Relaxed structures from a DFT study of these cases:
- tricarbonyl(trimethylenemethane)ruthenium adsorbed on a full inhibitor layer of 1,3-diisopropylimidazol-2-ylidene (bound by IiPr → C9H15N2* + ½ H2; 1.9 per nm²) on bare Ru(0001)
- the reaction Ru(tmm)(CO)3 → C7H5O3Ru* + H* (by C-H scission; Ru(tmm)(CO)3 = tricarbonyl(trimethylenemethane)ruthenium) at a full inhibitor layer of 1,3-diisopropylimidazol-2-ylidene (bound by IiPr → C9H15N2* + ½ H2; 1.9 per nm²) on bare Ru(0001)
- the reaction Ru(tmm)(CO)3 → Ru(tmm)(CO)2* + CO* (Ru(tmm)(CO)3 = tricarbonyl(trimethylenemethane)ruthenium) at a full inhibitor layer of 1,3-diisopropylimidazol-2-ylidene (bound by IiPr → C9H15N2* + ½ H2; 1.9 per nm²) on bare Ru(0001)
- tricarbonyl(trimethylenemethane)ruthenium adsorbed on a full inhibitor layer of 1,3-diisopropylimidazol-2-ylidene (bound by IiPr → C9H15N2* + ½ H2; 1.9 per nm²), less one molecule per cell, on bare Ru(0001)
- the reaction Ru(tmm)(CO)3 → Ru(tmm)(CO)2* + CO* (Ru(tmm)(CO)3 = tricarbonyl(trimethylenemethane)ruthenium) at a full inhibitor layer of 1,3-diisopropylimidazol-2-ylidene (bound by IiPr → C9H15N2* + ½ H2; 1.9 per nm²), less one molecule per cell, on bare Ru(0001)
- the reaction Ru(tmm)(CO)3 → C7H5O3Ru* + H* (by C-H scission; Ru(tmm)(CO)3 = tricarbonyl(trimethylenemethane)ruthenium) at a full inhibitor layer of 1,3-diisopropylimidazol-2-ylidene (bound by IiPr → C9H15N2* + ½ H2; 1.9 per nm²), less one molecule per cell, on bare Ru(0001)

They can include metastable forms and reference structures, such as a clean host or a free molecule. Learned potentials proposed many of the starting structures, and made any amorphous part.

A slab (C34H51N6O3Ru101), relaxed in r2SCAN+rVV10 with the first 50 atoms held:
195
Lattice="13.485 0 0 -6.7425 11.6784 0 0 0 30" pbc="T T F"
Ru 0 1.557 6
Ru 2.697 1.557 6
Ru 5.394 1.557 6
Ru 8.091 1.557 6
Ru 10.788 1.557 6
Ru -1.349 3.893 6
Ru 1.348 3.893 6
Ru 4.045 3.893 6
Ru 6.742 3.893 6
Ru 9.439 3.893 6
Ru -2.697 6.229 6
Ru 0 6.229 6
Ru 2.697 6.229 6
Ru 5.394 6.229 6
Ru 8.091 6.229 6
Ru -4.046 8.564 6
Ru -1.349 8.564 6
Ru 1.348 8.564 6
Ru 4.045 8.564 6
Ru 6.742 8.564 6
Ru -5.394 10.9 6
Ru -2.697 10.9 6
Ru 0 10.9 6
Ru 2.697 10.9 6
Ru 5.394 10.9 6
Ru 1.348 0.779 8.126
Ru 4.045 0.779 8.126
Ru 6.742 0.779 8.126
Ru 9.439 0.779 8.126
Ru 12.136 0.779 8.126
Ru 0 3.114 8.126
Ru 2.697 3.114 8.126
Ru 5.394 3.114 8.126
Ru 8.091 3.114 8.126
Ru 10.788 3.114 8.126
Ru -1.349 5.45 8.126
Ru 1.348 5.45 8.126
Ru 4.045 5.45 8.126
Ru 6.742 5.45 8.126
Ru 9.439 5.45 8.126
Ru -2.697 7.786 8.126
Ru 0 7.786 8.126
Ru 2.697 7.786 8.126
Ru 5.394 7.786 8.126
Ru 8.091 7.786 8.126
Ru -4.046 10.121 8.126
Ru -1.349 10.121 8.126
Ru 1.348 10.121 8.126
Ru 4.045 10.121 8.126
Ru 6.742 10.121 8.126
Ru 8.074 1.556 10.21
Ru 10.81 1.562 10.223
Ru 1.353 3.862 10.235
Ru 4.052 3.874 10.243
Ru 6.732 3.889 10.227
Ru 9.458 3.896 10.234
Ru -2.682 6.22 10.228
Ru -0.014 6.236 10.226
Ru 2.715 6.236 10.222
Ru 5.414 6.242 10.232
Ru 8.098 6.229 10.232
Ru 1.349 8.536 10.248
Ru -4.05 8.582 10.237
Ru 4.042 8.559 10.243
Ru 6.735 8.57 10.221
Ru 2.71 10.872 10.233
Ru 5.394 10.88 10.238
Ru 5.389 1.532 10.276
Ru 0.018 1.558 10.267
Ru 2.711 1.579 10.294
Ru -1.358 3.892 10.267
Ru -1.34 8.578 10.268
Ru -5.398 10.9 10.259
Ru -2.697 10.915 10.257
Ru -0.02 10.911 10.272
Ru 9.494 0.725 12.22
Ru 1.315 5.421 12.236
Ru 4.1 0.796 12.344
Ru 12.157 0.774 12.264
Ru -0.004 3.075 12.286
Ru 5.407 3.119 12.288
Ru 8.065 3.166 12.263
Ru 9.449 5.442 12.257
Ru 4.151 5.47 12.272
Ru 6.755 5.453 12.255
Ru 8.131 7.706 12.297
Ru -2.717 7.768 12.285
Ru 5.452 7.81 12.275
Ru 1.359 10.065 12.275
Ru 1.353 0.821 12.372
Ru -1.316 5.434 12.352
Ru 2.69 7.736 12.392
Ru -0.023 7.838 12.363
Ru -3.999 10.085 12.362
Ru 4.052 10.099 12.366
Ru 6.734 10.081 12.365
Ru 6.801 0.824 12.477
Ru 10.791 3.058 12.469
Ru -1.272 10.107 12.457
Ru 2.749 3.166 12.555
H 5.434 0.004 13.446
C 8.273 1.456 13.914
C 2.526 6.259 13.897
C 0.019 9.365 13.921
C -5.537 10.609 13.873
H 1.047 9.95 14.021
C -4.228 7.388 14.126
H -3.102 7.493 14.214
N 9.569 0.894 14.263
N 8.364 2.848 14.324
N 1.491 5.311 14.304
N 3.778 5.638 14.324
C 10.521 1.983 14.377
C 9.773 3.202 14.381
N 1.238 0.233 14.532
C 2.117 4.013 14.481
C 3.53 4.225 14.491
C -1.005 5.154 14.452
N -4.49 9.837 14.51
C 3.846 10.271 14.517
H 9.083 6.399 14.584
H -1.126 4.097 14.72
H 6.517 6.041 14.744
H 12.681 0.276 14.774
H 4.485 7.482 14.821
H 3.449 9.303 14.834
H 6.892 4.143 14.935
H -1.845 5.677 14.933
H 7.563 8.419 14.911
H 4.854 10.333 14.928
H 11.37 1.817 15.015
H 5.842 1.908 15.026
H 10.046 4.052 14.987
H 0.269 6.771 14.989
C -4.835 8.464 15.035
H 4.235 3.655 15.079
C 0.269 5.69 15.078
H 1.912 10.993 15.125
C 2.943 11.347 15.107
C 2.472 0.281 15.241
H 1.631 3.334 15.159
H -2.214 8.743 15.229
H -0.053 2.535 15.25
C 4.486 6.51 15.331
C -0.108 8.901 15.292
C -3.717 10.747 15.266
C 0.051 0.411 15.446
C 7.44 3.338 15.411
C 5.901 6.126 15.648
H 2.834 1.19 15.691
H -2.783 10.448 15.704
C 6.455 2.272 15.852
C -1.368 8.525 15.861
C 0.036 1.793 16.043
H 1.945 9.107 16.03
H 6.682 10.024 16.107
H 5.935 5.206 16.228
H 6.958 1.405 16.287
H 6.327 6.917 16.269
C 0.953 8.74 16.262
H 8.761 4.788 16.398
H 2.677 6.954 16.414
H -1.439 7.567 16.369
C 10.038 0.074 16.529
C 0.377 5.288 16.55
C -4.531 8.29 16.523
C 6.778 11.023 16.533
H 11.048 0.471 16.597
H 0.934 1.983 16.635
H 5.806 2.699 16.622
C 8.212 3.869 16.614
C 3.682 6.598 16.614
H -0.814 1.907 16.719
H 0.22 4.219 16.685
H 8.653 7.279 16.807
H 0.958 7.805 16.808
H -3.48 8.406 16.773
H 9.347 0.826 16.91
H 8.915 3.125 16.996
H 1.331 5.553 17.002
H 3.635 5.626 17.112
H -0.411 5.796 17.109
H -5.101 8.989 17.133
H -5.796 11.076 17.131
Ru -0.509 10.039 17.235
H 3.236 10.879 17.179
H 5.934 11.181 17.201
H 4.162 7.302 17.297
H 7.507 4.09 17.416
C -1.813 11.408 17.501
O 4.228 0.599 17.803
C 0.663 11.164 18.225
C -0.958 8.89 18.651
O 8.022 0.124 18.963
O -1.314 8.203 19.504

A slab (C34H51N6O3Ru101), relaxed in r2SCAN+rVV10 with the first 50 atoms held:
195
Lattice="13.485 0 0 -6.7425 11.6784 0 0 0 30" pbc="T T F"
Ru 0 1.557 6
Ru 2.697 1.557 6
Ru 5.394 1.557 6
Ru 8.091 1.557 6
Ru 10.788 1.557 6
Ru -1.349 3.893 6
Ru 1.348 3.893 6
Ru 4.045 3.893 6
Ru 6.742 3.893 6
Ru 9.439 3.893 6
Ru -2.697 6.229 6
Ru 0 6.229 6
Ru 2.697 6.229 6
Ru 5.394 6.229 6
Ru 8.091 6.229 6
Ru -4.046 8.564 6
Ru -1.349 8.564 6
Ru 1.348 8.564 6
Ru 4.045 8.564 6
Ru 6.742 8.564 6
Ru -5.394 10.9 6
Ru -2.697 10.9 6
Ru 0 10.9 6
Ru 2.697 10.9 6
Ru 5.394 10.9 6
Ru 1.348 0.779 8.126
Ru 4.045 0.779 8.126
Ru 6.742 0.779 8.126
Ru 9.439 0.779 8.126
Ru 12.136 0.779 8.126
Ru 0 3.114 8.126
Ru 2.697 3.114 8.126
Ru 5.394 3.114 8.126
Ru 8.091 3.114 8.126
Ru 10.788 3.114 8.126
Ru -1.349 5.45 8.126
Ru 1.348 5.45 8.126
Ru 4.045 5.45 8.126
Ru 6.742 5.45 8.126
Ru 9.439 5.45 8.126
Ru -2.697 7.786 8.126
Ru 0 7.786 8.126
Ru 2.697 7.786 8.126
Ru 5.394 7.786 8.126
Ru 8.091 7.786 8.126
Ru -4.046 10.121 8.126
Ru -1.349 10.121 8.126
Ru 1.348 10.121 8.126
Ru 4.045 10.121 8.126
Ru 6.742 10.121 8.126
Ru 8.074 1.553 10.21
Ru 10.81 1.565 10.224
Ru 1.348 3.859 10.226
Ru 4.049 3.88 10.241
Ru 6.732 3.89 10.229
Ru 9.459 3.898 10.235
Ru -2.681 6.22 10.23
Ru -0.019 6.239 10.223
Ru 2.722 6.238 10.223
Ru 5.415 6.24 10.234
Ru 8.097 6.228 10.228
Ru -4.049 8.581 10.237
Ru 6.738 8.574 10.227
Ru 2.71 10.872 10.234
Ru 5.393 10.88 10.238
Ru 5.388 1.53 10.271
Ru 0.015 1.558 10.265
Ru 2.711 1.573 10.287
Ru -1.36 3.891 10.27
Ru 1.355 8.533 10.253
Ru -1.336 8.579 10.268
Ru 4.042 8.559 10.253
Ru -5.401 10.899 10.26
Ru -2.693 10.914 10.253
Ru -0.02 10.911 10.272
Ru 9.488 0.734 12.216
Ru 1.305 5.419 12.22
Ru 4.101 0.795 12.339
Ru 12.154 0.775 12.264
Ru -0.006 3.074 12.285
Ru 5.406 3.118 12.28
Ru 8.066 3.171 12.265
Ru 6.756 5.447 12.251
Ru 9.45 5.445 12.257
Ru 4.161 5.454 12.286
Ru 8.142 7.709 12.29
Ru -2.714 7.774 12.284
Ru 5.446 7.803 12.283
Ru 1.363 10.065 12.276
Ru 1.351 0.819 12.371
Ru -1.322 5.433 12.362
Ru 2.699 7.716 12.416
Ru -0.017 7.839 12.363
Ru -3.997 10.092 12.358
Ru 4.047 10.113 12.366
Ru 6.739 10.091 12.366
Ru 6.794 0.833 12.488
Ru 10.78 3.072 12.483
Ru 2.721 3.153 12.518
Ru -1.269 10.107 12.461
H 5.433 0.007 13.451
C 8.235 1.511 13.911
C 2.536 6.184 13.884
C 0.03 9.367 13.921
C -5.532 10.631 13.877
H 1.052 9.969 14.017
C -4.213 7.41 14.119
H -3.086 7.521 14.208
N 9.533 0.943 14.26
N 8.322 2.907 14.338
N 1.45 5.281 14.269
C 10.482 2.029 14.388
C 9.735 3.249 14.403
C 1.998 3.946 14.415
C 3.423 4.072 14.415
N 3.743 5.495 14.358
N 1.237 0.25 14.55
C -1.027 5.17 14.479
N -4.476 9.86 14.503
C 3.837 10.327 14.512
H 9.106 6.423 14.58
H 5.378 7.745 14.584
H 12.677 0.297 14.775
H -1.156 4.118 14.762
H 3.471 9.347 14.833
H 6.695 4.104 14.877
H 0.278 6.781 14.941
H 7.579 8.447 14.894
H 4.843 10.414 14.919
H 11.33 1.856 15.028
H 4.08 3.452 15.009
H 10.017 4.097 15.008
H -1.853 5.712 14.96
H 6.356 6.315 14.995
C -4.823 8.486 15.023
H 1.469 3.281 15.072
C 0.268 5.704 15.062
H 1.889 11.029 15.127
C 2.918 11.392 15.103
H 5.917 1.786 15.213
C 2.469 0.294 15.265
H -0.15 2.548 15.338
C 5.544 6.961 15.344
H -2.176 8.735 15.271
C -0.067 8.888 15.289
C -3.708 10.764 15.27
C 7.361 3.406 15.401
C 0.041 0.415 15.458
C 4.274 6.191 15.606
H 2.823 1.198 15.731
H -2.772 10.462 15.705
H 3.487 6.916 15.843
C -1.316 8.507 15.881
C 6.547 2.256 15.97
H 2 9.122 15.962
C 0.005 1.781 16.095
H 6.695 10.014 16.073
H 8.605 5.04 16.159
C 1.026 8.729 16.226
H 5.857 7.469 16.261
H 7.193 1.477 16.38
H -1.381 7.545 16.381
C 10.023 0.119 16.523
C 8.09 4.146 16.512
C 0.466 5.355 16.537
C -4.532 8.303 16.511
C 6.759 11.005 16.522
H 11.038 0.502 16.584
H 5.221 4.532 16.637
H 0.919 1.988 16.658
H 0.381 4.283 16.717
H -0.819 1.84 16.809
H 5.917 2.618 16.785
C 4.415 5.247 16.787
H 8.548 7.332 16.806
H 1.083 7.786 16.756
H -3.474 8.315 16.757
H 9.347 0.882 16.91
H 1.437 5.692 16.906
H 8.812 3.5 17.017
H 3.497 4.694 16.99
H -0.305 5.844 17.136
H -5.029 9.062 17.114
H -5.833 11.065 17.146
Ru -0.437 10.008 17.245
H 3.215 10.925 17.174
H 5.893 11.132 17.168
H 7.357 4.465 17.255
C -1.767 11.349 17.528
H 4.653 5.839 17.673
O 4.253 0.52 17.837
C 0.722 11.146 18.237
C -0.817 8.841 18.666
O 8.067 0.109 18.984
O -1.116 8.145 19.533

A slab (C27H45N6Ru100), relaxed in r2SCAN+rVV10 with the first 50 atoms held:
178
Lattice="13.485 0 0 -6.7425 11.6784 0 0 0 25" pbc="T T F"
Ru 0 1.557 6
Ru 2.697 1.557 6
Ru 5.394 1.557 6
Ru 8.091 1.557 6
Ru 10.788 1.557 6
Ru -1.349 3.893 6
Ru 1.348 3.893 6
Ru 4.045 3.893 6
Ru 6.742 3.893 6
Ru 9.439 3.893 6
Ru -2.697 6.229 6
Ru 0 6.229 6
Ru 2.697 6.229 6
Ru 5.394 6.229 6
Ru 8.091 6.229 6
Ru -4.046 8.564 6
Ru -1.349 8.564 6
Ru 1.348 8.564 6
Ru 4.045 8.564 6
Ru 6.742 8.564 6
Ru -5.394 10.9 6
Ru -2.697 10.9 6
Ru 0 10.9 6
Ru 2.697 10.9 6
Ru 5.394 10.9 6
Ru 1.348 0.779 8.126
Ru 4.045 0.779 8.126
Ru 6.742 0.779 8.126
Ru 9.439 0.779 8.126
Ru 12.136 0.779 8.126
Ru 0 3.114 8.126
Ru 2.697 3.114 8.126
Ru 5.394 3.114 8.126
Ru 8.091 3.114 8.126
Ru 10.788 3.114 8.126
Ru -1.349 5.45 8.126
Ru 1.348 5.45 8.126
Ru 4.045 5.45 8.126
Ru 6.742 5.45 8.126
Ru 9.439 5.45 8.126
Ru -2.697 7.786 8.126
Ru 0 7.786 8.126
Ru 2.697 7.786 8.126
Ru 5.394 7.786 8.126
Ru 8.091 7.786 8.126
Ru -4.046 10.121 8.126
Ru -1.349 10.121 8.126
Ru 1.348 10.121 8.126
Ru 4.045 10.121 8.126
Ru 6.742 10.121 8.126
Ru 8.072 1.557 10.206
Ru 10.811 1.561 10.229
Ru 1.342 3.857 10.229
Ru 4.04 3.878 10.249
Ru 6.731 3.886 10.236
Ru 9.462 3.892 10.241
Ru -2.689 6.216 10.233
Ru -0.028 6.235 10.227
Ru 2.722 6.241 10.216
Ru 5.411 6.238 10.24
Ru 8.095 6.228 10.236
Ru -4.052 8.576 10.237
Ru -1.343 8.579 10.244
Ru 6.744 8.578 10.239
Ru 2.701 10.863 10.229
Ru 5.397 10.879 10.246
Ru 5.388 1.542 10.271
Ru 0.013 1.56 10.271
Ru 2.709 1.579 10.291
Ru -1.37 3.879 10.274
Ru 1.354 8.553 10.259
Ru 4.047 8.559 10.251
Ru -5.401 10.9 10.264
Ru -2.687 10.91 10.264
Ru -0.002 10.906 10.27
Ru 9.464 0.713 12.21
Ru 1.295 5.439 12.21
Ru 4.109 0.797 12.332
Ru 12.152 0.776 12.273
Ru -0.012 3.068 12.299
Ru 5.389 3.119 12.287
Ru 8.064 3.159 12.272
Ru 6.753 5.441 12.259
Ru 9.444 5.426 12.263
Ru 4.153 5.455 12.292
Ru 8.148 7.712 12.319
Ru -2.684 7.787 12.282
Ru -0.041 7.811 12.278
Ru 5.458 7.804 12.286
Ru -1.303 10.15 12.311
Ru 1.341 10.056 12.292
Ru 1.341 0.828 12.374
Ru -1.341 5.429 12.364
Ru 2.673 7.776 12.404
Ru -3.982 10.108 12.357
Ru 4.04 10.088 12.372
Ru 6.758 10.089 12.4
Ru 6.744 0.761 12.453
Ru 10.763 3.023 12.564
Ru 2.684 3.191 12.595
C 2.542 6.279 13.85
C 8.135 1.446 13.886
C -5.449 10.614 13.892
C -4.128 7.468 14.098
H -2.97 7.537 14.121
N 9.394 0.817 14.259
N 8.267 2.832 14.349
N 1.407 5.468 14.26
C 10.389 1.855 14.437
N 3.71 5.548 14.365
C 9.699 3.112 14.462
C 1.871 4.104 14.456
C 3.306 4.142 14.464
C -1.044 5.357 14.503
N -4.32 9.912 14.502
C 3.752 10.244 14.511
N 1.275 0.243 14.558
H 9.206 6.483 14.575
H 5.481 7.739 14.589
H 12.723 0.218 14.749
H 0.228 7.082 14.681
H 6.639 4.052 14.821
H 1.692 10.778 14.776
H -1.073 4.319 14.861
H 3.47 9.247 14.867
H -1.891 5.865 14.982
C 0.234 6.021 14.983
H 6.352 6.244 14.985
H 4.717 10.475 14.966
C 2.683 11.202 15.006
H 11.217 1.613 15.083
H 1.28 3.5 15.121
H 3.92 3.517 15.097
H 9.999 3.931 15.099
C -4.527 8.546 15.097
C 2.521 0.372 15.232
H 5.825 1.766 15.151
H -0.242 2.498 15.245
C -3.565 10.884 15.207
C 5.585 6.937 15.34
H 7.883 8.473 15.276
C 0.069 0.389 15.444
C 7.285 3.357 15.374
H 2.849 1.32 15.627
C 4.262 6.253 15.595
H -2.569 10.659 15.555
H 3.521 7.033 15.797
C 6.419 2.238 15.936
C -0.043 1.773 16.035
H 8.521 4.996 16.114
H 6.78 9.998 16.09
H 5.929 7.415 16.263
H -2.703 8.436 16.267
H 7.025 1.462 16.407
C -3.785 8.402 16.421
C 7.989 4.119 16.486
C 0.461 5.95 16.491
C 6.794 10.997 16.528
C 2.771 11.468 16.508
H 0.855 2.059 16.589
H -0.875 1.803 16.743
H 5.753 2.65 16.698
H 5.08 4.571 16.699
H 10.483 0.222 16.77
H 0.513 4.914 16.836
C 4.32 5.343 16.811
H 1.383 6.464 16.78
H -4.028 7.427 16.846
H 8.731 0.468 16.856
H 8.695 3.482 17.026
H 3.361 4.861 17.01
H -0.373 6.43 17.004
H 2.673 10.523 17.045
H -4.065 9.172 17.143
H 5.893 11.106 17.134
H 7.24 4.47 17.197
H -5.824 11.089 17.186
H 4.583 5.947 17.682

A slab (C25H36N4O3Ru101), relaxed in r2SCAN+rVV10 with the first 50 atoms held:
169
Lattice="13.485 0 0 -6.7425 11.6784 0 0 0 25" pbc="T T F"
Ru 0 1.557 6
Ru 2.697 1.557 6
Ru 5.394 1.557 6
Ru 8.091 1.557 6
Ru 10.788 1.557 6
Ru -1.349 3.893 6
Ru 1.348 3.893 6
Ru 4.045 3.893 6
Ru 6.742 3.893 6
Ru 9.439 3.893 6
Ru -2.697 6.229 6
Ru 0 6.229 6
Ru 2.697 6.229 6
Ru 5.394 6.229 6
Ru 8.091 6.229 6
Ru -4.046 8.564 6
Ru -1.349 8.564 6
Ru 1.348 8.564 6
Ru 4.045 8.564 6
Ru 6.742 8.564 6
Ru -5.394 10.9 6
Ru -2.697 10.9 6
Ru 0 10.9 6
Ru 2.697 10.9 6
Ru 5.394 10.9 6
Ru 1.348 0.779 8.126
Ru 4.045 0.779 8.126
Ru 6.742 0.779 8.126
Ru 9.439 0.779 8.126
Ru 12.136 0.779 8.126
Ru 0 3.114 8.126
Ru 2.697 3.114 8.126
Ru 5.394 3.114 8.126
Ru 8.091 3.114 8.126
Ru 10.788 3.114 8.126
Ru -1.349 5.45 8.126
Ru 1.348 5.45 8.126
Ru 4.045 5.45 8.126
Ru 6.742 5.45 8.126
Ru 9.439 5.45 8.126
Ru -2.697 7.786 8.126
Ru 0 7.786 8.126
Ru 2.697 7.786 8.126
Ru 5.394 7.786 8.126
Ru 8.091 7.786 8.126
Ru -4.046 10.121 8.126
Ru -1.349 10.121 8.126
Ru 1.348 10.121 8.126
Ru 4.045 10.121 8.126
Ru 6.742 10.121 8.126
Ru 5.41 1.575 10.241
Ru 8.091 1.558 10.203
Ru 10.779 1.566 10.243
Ru -1.349 3.892 10.249
Ru 6.755 3.875 10.248
Ru 0.008 6.229 10.246
Ru 2.698 6.24 10.246
Ru 8.087 6.225 10.232
Ru 1.344 8.561 10.249
Ru 6.735 8.558 10.222
Ru -2.713 10.899 10.249
Ru 5.393 10.887 10.241
Ru 0.013 1.558 10.256
Ru 2.686 1.566 10.267
Ru 1.357 3.89 10.25
Ru 4.042 3.89 10.259
Ru 9.43 3.871 10.252
Ru -2.69 6.229 10.254
Ru 5.393 6.225 10.258
Ru -4.063 8.579 10.251
Ru -1.356 8.558 10.253
Ru 4.049 8.562 10.252
Ru -5.404 10.895 10.254
Ru 0.016 10.914 10.272
Ru 2.701 10.902 10.258
Ru 4.07 0.825 12.289
Ru 12.136 0.803 12.259
Ru -0.02 3.114 12.276
Ru 2.709 3.102 12.301
Ru 5.398 3.147 12.292
Ru 10.84 3.12 12.295
Ru -1.352 5.42 12.286
Ru 6.732 5.445 12.277
Ru 9.455 5.426 12.266
Ru 8.134 7.725 12.326
Ru -2.739 7.786 12.297
Ru -0.018 7.803 12.329
Ru 2.693 7.796 12.348
Ru 5.457 7.786 12.278
Ru -1.337 10.126 12.287
Ru 1.355 10.096 12.305
Ru 4.064 10.083 12.33
Ru 6.659 0.737 12.385
Ru 1.323 0.835 12.378
Ru 9.501 0.785 12.364
Ru 1.316 5.426 12.357
Ru 4.097 5.427 12.362
Ru -4.043 10.126 12.365
Ru 6.718 10.074 12.364
Ru 8.113 3.118 12.551
C 2.637 6.513 13.918
C -5.64 10.684 13.909
C 5.454 0.09 14.051
C 2.826 11.469 14.077
H 4.423 0.566 14.175
C 8.431 3.802 14.245
C -4.241 7.571 14.159
H -3.097 7.683 14.209
H -1.466 10.65 14.201
H 12.387 0.483 14.347
N 0.978 0.308 14.541
H -1.287 5.469 14.512
N 1.496 5.839 14.513
N 3.803 5.896 14.522
H 5.082 7.539 14.457
C 0.124 7.928 14.464
O 3.488 10.545 14.533
Ru 8.199 1.167 14.621
H 9.093 6.59 14.627
N -4.54 10.027 14.598
H 0.931 8.642 14.665
H -0.083 2.728 14.832
H 6.378 5.421 14.863
H -0.795 8.347 14.886
H 5.744 2.632 15.068
C -4.752 8.627 15.128
C 6.237 0.534 15.237
C -0.36 0.623 15.162
O 8.654 4.398 15.235
C 0.421 6.644 15.207
C 4.769 6.807 15.227
H 7.646 8.528 15.205
C 2.01 4.762 15.28
C 3.344 4.795 15.288
C 2.069 0.442 15.432
C -0.808 5.795 15.453
H 0.505 10.319 15.525
C -3.984 10.98 15.482
C 6.305 1.892 15.634
C -0.408 2.055 15.635
H 1.348 4.048 15.733
H 4.039 4.109 15.743
C 5.973 6.02 15.685
H 6.008 10.287 15.828
H 2.269 1.376 15.931
H 12.052 2.316 15.895
H 3.266 8.187 15.935
C 0.45 11.348 15.856
H -0.605 4.894 16.034
H -1.546 6.385 15.998
H 6.756 6.7 16.02
H -3.083 10.77 16.034
C 9.219 1.675 16.083
H 0.862 6.884 16.189
C 6.039 11.296 16.247
C 4.073 7.573 16.339
H 0.213 2.205 16.524
H 5.74 5.354 16.519
C -4.14 8.449 16.513
H -3.05 8.541 16.483
H 5.051 11.524 16.649
H 6.543 2.138 16.662
H 4.79 8.238 16.823
H 9.112 7.44 16.854
H 0.693 11.508 16.901
O 9.85 1.955 17.012
H 3.674 6.891 17.095
H 6.767 11.335 17.061
H -4.535 9.159 17.242

A slab (C25H36N4O3Ru101), relaxed in r2SCAN+rVV10 with the first 50 atoms held:
169
Lattice="13.485 0 0 -6.7425 11.6784 0 0 0 25" pbc="T T F"
Ru 0 1.557 6
Ru 2.697 1.557 6
Ru 5.394 1.557 6
Ru 8.091 1.557 6
Ru 10.788 1.557 6
Ru -1.349 3.893 6
Ru 1.348 3.893 6
Ru 4.045 3.893 6
Ru 6.742 3.893 6
Ru 9.439 3.893 6
Ru -2.697 6.229 6
Ru 0 6.229 6
Ru 2.697 6.229 6
Ru 5.394 6.229 6
Ru 8.091 6.229 6
Ru -4.046 8.564 6
Ru -1.349 8.564 6
Ru 1.348 8.564 6
Ru 4.045 8.564 6
Ru 6.742 8.564 6
Ru -5.394 10.9 6
Ru -2.697 10.9 6
Ru 0 10.9 6
Ru 2.697 10.9 6
Ru 5.394 10.9 6
Ru 1.348 0.779 8.126
Ru 4.045 0.779 8.126
Ru 6.742 0.779 8.126
Ru 9.439 0.779 8.126
Ru 12.136 0.779 8.126
Ru 0 3.114 8.126
Ru 2.697 3.114 8.126
Ru 5.394 3.114 8.126
Ru 8.091 3.114 8.126
Ru 10.788 3.114 8.126
Ru -1.349 5.45 8.126
Ru 1.348 5.45 8.126
Ru 4.045 5.45 8.126
Ru 6.742 5.45 8.126
Ru 9.439 5.45 8.126
Ru -2.697 7.786 8.126
Ru 0 7.786 8.126
Ru 2.697 7.786 8.126
Ru 5.394 7.786 8.126
Ru 8.091 7.786 8.126
Ru -4.046 10.121 8.126
Ru -1.349 10.121 8.126
Ru 1.348 10.121 8.126
Ru 4.045 10.121 8.126
Ru 6.742 10.121 8.126
Ru 0.012 1.56 10.25
Ru 5.4 1.576 10.237
Ru 8.099 1.553 10.223
Ru 10.798 1.571 10.25
Ru -1.338 3.892 10.24
Ru 1.351 3.888 10.248
Ru 6.747 3.882 10.237
Ru -2.693 6.221 10.247
Ru 2.698 6.239 10.247
Ru 8.088 6.222 10.25
Ru -4.061 8.578 10.249
Ru 6.736 8.555 10.221
Ru -2.715 10.897 10.25
Ru 5.396 10.884 10.245
Ru 2.685 1.565 10.261
Ru 4.043 3.89 10.25
Ru 9.429 3.873 10.251
Ru 0.006 6.239 10.251
Ru 5.394 6.223 10.251
Ru -1.35 8.564 10.253
Ru 1.35 8.571 10.254
Ru 4.048 8.564 10.25
Ru -5.403 10.892 10.251
Ru 0.01 10.903 10.257
Ru 2.696 10.899 10.26
Ru 4.057 0.824 12.285
Ru 9.485 0.789 12.328
Ru 12.154 0.784 12.264
Ru 0.004 3.108 12.272
Ru 2.692 3.099 12.296
Ru 5.404 3.145 12.287
Ru 10.843 3.138 12.323
Ru -1.334 5.444 12.276
Ru 1.316 5.424 12.345
Ru 6.741 5.432 12.279
Ru 9.42 5.426 12.267
Ru 8.132 7.724 12.324
Ru -2.734 7.777 12.291
Ru -0.01 7.812 12.344
Ru 5.458 7.772 12.276
Ru -1.335 10.123 12.296
Ru 4.084 10.076 12.335
Ru 1.321 0.829 12.373
Ru 6.626 0.752 12.374
Ru 8.05 3.047 12.44
Ru 4.097 5.426 12.356
Ru 2.705 7.775 12.351
Ru -4.041 10.12 12.373
Ru 1.348 10.12 12.393
Ru 6.723 10.061 12.354
C 2.563 11.028 13.831
C 2.653 6.489 13.926
C -5.624 10.629 13.903
C 5.415 0.127 14.032
C 9.275 2.763 13.964
C -4.23 7.52 14.149
H 4.381 0.601 14.167
H -3.087 7.64 14.199
H -1.506 10.685 14.184
H 12.382 0.407 14.327
H -1.261 5.385 14.439
O 3.464 10.379 14.429
N 0.982 0.255 14.531
O 10.246 3.364 14.458
N 1.511 5.801 14.505
N 3.818 5.851 14.516
H 5.13 7.47 14.47
C 0.125 7.882 14.487
Ru 8.231 1.063 14.617
H 9.111 6.529 14.61
N -4.535 9.972 14.608
H 0.922 8.593 14.723
H -0.115 2.656 14.84
H 6.427 5.345 14.868
H -0.807 8.279 14.903
H 5.905 2.692 14.969
C 13.119 0.548 15.148
C -4.742 8.569 15.131
C 6.208 0.559 15.214
C 2.021 4.706 15.246
C 0.417 6.578 15.198
C 4.801 6.736 15.231
H 7.656 8.465 15.216
C 3.356 4.734 15.256
C 2.063 0.39 15.435
C -0.809 5.71 15.396
C -3.989 10.929 15.495
C 6.401 1.929 15.564
C -0.429 1.972 15.639
H 0.277 10.27 15.598
H 1.356 3.981 15.68
H 4.048 4.031 15.688
C 5.996 5.93 15.692
H 6.022 10.196 15.769
H 2.257 1.324 15.935
H 12.028 2.223 15.9
H -1.571 6.283 15.927
H 3.322 8.134 15.948
C 0.295 11.31 15.894
H -0.616 4.8 15.965
C 9.271 1.264 16.145
H 6.764 6.609 16.064
H -3.09 10.723 16.051
H 0.833 6.792 16.197
C 6.035 11.196 16.209
C 4.114 7.5 16.35
H 0.195 2.12 16.526
H 5.738 5.25 16.507
C -4.118 8.391 16.511
H -3.029 8.49 16.472
H 6.603 2.181 16.599
H 5.041 11.401 16.604
H 4.84 8.147 16.848
H 9.142 7.381 16.856
H 0.565 11.505 16.924
H 6.756 11.229 17.031
O 9.894 1.418 17.106
H 3.699 6.815 17.095
H -4.512 9.098 17.244
